compound & symmetry & system & theory & remark & result \\
\hline
AuSn3Sb & P1 & - & AM05 & - & electronic DOS in a window of about ±0.4 eV centered on the Fermi energy 0.450 states/eV per atom \\
monoclinic W$_2$TiVO$_8$ (tungsten titanium vanadium oxide) & P2/m & neutral Va$_{\mathrm{O}}$ (next to 2 Ti and 1 W), cell size N$_{atoms}$ = 24 & r²SCAN & not the ground state & electronic DOS in a window of about ±0.4 eV centered on the Fermi energy 0.344 states/eV per atom; spin polarization near the Fermi level 46.39 %; total spin moment per cell 8.007 μB; largest on-site spin moment 1.782 μB \\
rhombohedral TiTa$_2$NbC$_3$ (titanium tantalum niobium carbide) & R3m & neutral Ti$_{\mathrm{Ta}}$ (site 1 of 2), cell size N$_{atoms}$ = 28 & mBEEF & - & electronic DOS in a window of about ±0.4 eV centered on the Fermi energy 0.501 states/eV per atom \\
trigonal Ag$_3$O (silver oxide) & P$\bar{3}$1m & neutral Va$_{\mathrm{Ag}}$, cell size N$_{atoms}$ = 24 & HSE & - & electronic DOS in a window of about ±0.4 eV centered on the Fermi energy 0.341 states/eV per atom \\
rhombohedral intermetallic Fe$_4$CoAl$_2$ & R$\bar{3}$m & - & HSE & - & electronic DOS in a window of about ±0.4 eV centered on the Fermi energy 0.414 states/eV per atom; spin polarization near the Fermi level -42.77 %; largest on-site spin moment 2.949 μB \\
A15 Nb3Al & Pm-3n & Ir substituting for Al, 1 in 8 & HSE & - & electronic DOS in a window of about ±0.4 eV centered on the Fermi energy 0.876 states/eV per atom \\
triclinic Ta$_2$WMoSe$_8$ (tantalum tungsten molybdenum selenide) & P1 & Sb$_{\mathrm{Se}}$ (site 7 of 8), site fraction 1/16 & OFR2 & doubtful: the cells may differ in a second way, such as a distortion that only some of them made, so their differences needn't come from the stated change & electronic DOS in a window of about ±0.4 eV centered on the Fermi energy 0.489 states/eV per atom \\
cubic Co$_2$ZnSi (cobalt zinc silicide) & Fm$\bar{3}$m & Sb$_{\mathrm{Si}}$, site fraction 1/8 & r²SCAN & - & electronic DOS in a window of about ±0.4 eV centered on the Fermi energy 0.464 states/eV per atom; spin polarization near the Fermi level 22.42 %; total spin moment per cell 7.159 μB; largest on-site spin moment 0.709 μB \\
Sc4SiAsS2 & P2/m & neutral Si vacancy, 32-atom cell & GGA-PBEsol & - & electronic DOS in a window of about ±0.4 eV centered on the Fermi energy 0.347 states/eV per atom \\
orthorhombic Zr$_3$Pt$_4$Si$_4$ (zirconium platinum silicide) & Immm & neutral B$_{\mathrm{i}}$, cell size N$_{atoms}$ = 33 & HSE & - & electronic DOS in a window of about ±0.4 eV centered on the Fermi energy 0.252 states/eV per atom \\
cubic intermetallic SrCa$_7$ & Fm$\bar{3}$m & Y$_{\mathrm{Sr}}$, site fraction 1/4 & HSE & - & electronic DOS in a window of about ±0.4 eV centered on the Fermi energy 0.939 states/eV per atom \\
tetragonal intermetallic Ba$_2$CaAu & P4/mmm & Zn$_{\mathrm{Au}}$, site fraction 1/8 & r2SCAN+SOC & - & electronic DOS in a window of about ±0.4 eV centered on the Fermi energy 0.973 states/eV per atom \\